DFT results

With GGA-PBE, we obtain for the magnesium tin selenide MgSnSe$_2$ [#123] an elastic constant C33 of 118.0 GPa, an elastic constant C44 of 21.59 GPa, a Poisson's ratio (Hill average) of 0.260, a longitudinal speed of sound in a polycrystal of 4.286 km/s, a transverse speed of sound in a polycrystal of 2.441 km/s and an elastic Debye temperature of 277.1 K.

Calculations on ordered W$_{0.25}$Mo$_{0.75}$O$_3$ [#6] (ε$_{biax}$ = -1.5% in the (001) plane, all other strains zero) with GGA-PBE yield a hole mass (harmonic mean over directions) of 1.709 m_e.

With GGA-PBE, we obtain for ordered Sn$_{0.25}$Si$_{0.25}$Ge$_{0.5}$ [#156] a lattice constant a of 4.176 Å, a lattice constant c of 20.53 Å, a density of 4.692 g/cm³ and a mean distance to the nearest neighbour of 2.505 Å.

With GGA-PBEsol, we obtain for the indium scandium zinc oxide InScZnO$_4$ [#160] (+2% uniaxial deformation along [11-20]) a hole mass (harmonic mean over directions) of 1.889 m_e.

Calculations on Zr3TiZn8 [R3m] (+0.75% uniaxial strain along [0001]) with r2SCAN meta-GGA yield a lattice constant a of 5.137 Å, a lattice constant c of 25.42 Å, a density of 7.241 g/cm³, a mean distance to the nearest neighbour of 2.710 Å, a shortest distance from Zr to its first shell of neighbours of 2.971 Å and a longest distance from Zr to its first shell of neighbours of 3.211 Å.

With GGA-PBE, we obtain for the lanthanum niobium oxide LaNbO$_4$ [#4] (using the YNbO$_4$ cell parameters) an electron effective mass of 0.98 electron masses.

Calculations on PbPTe$_3$ [#14] with revPBE yield a calculated smallest direct gap of 0.681 eV.

Calculations on ordered Ba$_{0.5}$Ca$_{0.5}$ZrO$_3$ [#44] with GGA-PBE (remark: doubtful: it includes the strain energy of another functional's geometry) yield a formation energy of -3.37 eV per atom.

Calculations on LaY3N4 [Cmmm] (+2% biaxial strain in the (001) plane) with GGA-PBEsol yield an energy relative to the unstrained cell of 12.51 meV/atom and a mean in-plane stress, positive in tension of 6.459 GPa.

With r2SCAN meta-GGA, we obtain for Na$_2$SO$_4$-V (biaxial ε$_∥$ = +3%, (001) plane) an electron effective mass of 0.53 electron masses.

Calculations on TaNbTe8 [P422] with GGA-PBE yield a shear modulus (Hill average) of 19.57 GPa, a Young's modulus (Hill average) of 48.90 GPa, an elastic constant C11 of 69.02 GPa, an elastic constant C12 of 16.57 GPa, an elastic constant C13 of 8.87 GPa and an elastic constant C33 of 86.58 GPa.

With DFT-LDA, we obtain for 4H-GeC (biaxial ε$_∥$ = +1%, (0001) plane) (remark: without LO-TO splitting) a highest zone-center phonon of 787 cm⁻¹.

With GGA-PBE, we obtain for the aluminum oxide Al$_3$O$_4$ [#74] (at a pressure of 1.5 GPa) a longest distance from Al to its first shell of neighbours of 2.017 Å and a change in volume of -0.873 %.

Calculations on BaSnO$_2$S [#123] (at a pressure of 2 GPa) with r2SCAN meta-GGA yield a volume of 17.7 Å³ per atom.

With r2SCAN meta-GGA, we obtain for the scandium rhenium germanide ScRe$_6$Ge$_6$ [#191] a density of states within about 0.4 eV of the Fermi level of 0.720 states/eV per atom.

Calculations on the manganese chloride MnCl$_2$ [#12] (biaxial ε$_∥$ = -1%, (001) plane) with GGA-PBEsol yield a magnetic moment of 0.00 μB per atom.